Calculated properties

Ga₇P₂As₂Sb₃ (space group R3m, rhombohedral)
functional: vdW-DF
remark: doubtful: it includes the strain energy of another functional's geometry
formation energy: -0.21 eV per atom

HgPd₂Ag (space group Fm3̄m, cubic)
functional: PET-OMat-S (machine-learned potential)
formation energy: -0.15 eV per atom

HfTi₃P₂ (space group I4mm, tetragonal)
functional: MS-PBEl
formation energy: -1.08 eV per atom

zirconium(II) iodide (space group R3m, rhombohedral)
functional: HSE06+D3(BJ)
remark: doubtful: it includes the strain energy of another functional's geometry
formation energy: -1.36 eV per atom
observed: ZrI2 (phase not stated): formation enthalpy = -259 kJ/mol (298 K)

tungsten(VI) sulfide (space group P4̄2₁m, tetragonal)
functional: r²SCAN
remark: doubtful: it includes the strain energy of another functional's geometry
formation energy: -0.05 eV per atom

W₃NbS₂Se₄Te₂ (space group P3m1, trigonal)
functional: rev-vdW-DF2
formation energy: -0.56 eV per atom

ZrAu₃ (space group Pmmn, orthorhombic)
functional: AM05
remark: doubtful: it includes the strain energy of another functional's geometry
formation energy: -0.54 eV per atom

GaIn4AsSb4 (space group R3m)
functional: r²SCAN
formation energy: -0.22 eV per atom

CaPdSi₃ (space group Cmmm, orthorhombic)
functional: PET-OMat-S (machine-learned potential)
formation energy: -0.48 eV per atom

Ca₂VO₄ (space group Pbam, orthorhombic), ferromagnetic
functional: LDA
remark: doubtful: it includes the strain energy of another functional's geometry
formation energy: -3.11 eV per atom

Mn₃Fe₂Pd (space group P3m1, trigonal)
functional: AM05
remark: not the ground state; doubtful: it includes the strain energy of another functional's geometry
formation energy: 0.46 eV per atom

C15 TaV₂ (space group Fd3̄m, cubic)
functional: RPA@r²SCAN
formation energy: -0.10 eV per atom

PtPd₂In (space group P4/mmm, tetragonal)
functional: r²SCAN
formation energy: -0.46 eV per atom

BaCa2CuSnSiO8 (space group P3)
functional: GGA-PBEsol
formation energy: -2.31 eV per atom

CoSiPt₄ (space group Cmmm, orthorhombic)
functional: TM
formation energy: -0.38 eV per atom

CaCrF₆ (space group R3̄m, rhombohedral)
functional: rSCAN
remark: doubtful: it includes the strain energy of another functional's geometry
formation energy: -3.25 eV per atom

antimony arsenide (space group C2/c, monoclinic)
functional: PET-OMAD-S (machine-learned potential)
remark: doubtful: it includes the strain energy of another functional's geometry
formation energy: 0.03 eV per atom

CsIF2 (space group R-3m)
functional: RPA@r²SCAN
formation energy: -2.01 eV per atom

Hf₂NbSe₃Te₃ (space group P3m1, trigonal)
functional: SevenNet-l3i5 (machine-learned potential)
remark: doubtful: it includes the strain energy of another functional's geometry
formation energy: -0.90 eV per atom

Ag₂CuIn₂ (space group I4/mmm, tetragonal)
functional: r²SCAN
formation energy: 0.08 eV per atom

CuPAsN (space group I2₁2₁2₁, orthorhombic)
functional: GGA-PBEsol
formation energy: 0.08 eV per atom

nickel subselenide (space group Cmcm, orthorhombic)
functional: GGA-PBEsol
formation energy: -0.21 eV per atom
observed: Ni3Se2 (R32): formation enthalpy = -179.5 kJ/mol (298.15 K, direct reaction calorimetry)

ZrAg₃ (space group P4/nmm, tetragonal)
functional: PET-MAD-S 1.6 (machine-learned potential)
formation energy: -0.03 eV per atom

GdAuOSe (space group P4/nmm, tetragonal)
functional: HSE
formation energy: -1.92 eV per atom

Ba₂PdHg₃Ga₄ (space group P4̄m2, tetragonal)
functional: r²SCAN+SOC
formation energy: -0.51 eV per atom

WPd₄ (space group I4/m, tetragonal)
functional: SevenNet-l3i5 (machine-learned potential)
formation energy: -0.11 eV per atom

CsRbCu₂H₄ (space group F4̄3m, cubic)
functional: HSE
formation energy: -0.11 eV per atom

Ta₄Fe₅Ge (space group P4/mmm, tetragonal)
functional: GGA-PBEsol
formation energy: -0.20 eV per atom

Hf₄NiPd₇Sn₄ (space group P4̄3m, cubic)
functional: GGA-PBEsol
formation energy: -0.70 eV per atom

SnGe₂O₄ (space group Pmc2₁, orthorhombic)
functional: MACE-MPA-0 (machine-learned potential)
formation energy: -1.55 eV per atom

Y₂Pt₅Si₂ (space group P4/mmm, tetragonal)
functional: PET-OMat-S (machine-learned potential)
formation energy: -1.10 eV per atom

Ti2V3Rh (space group R-3m)
functional: AM05
formation energy: -0.28 eV per atom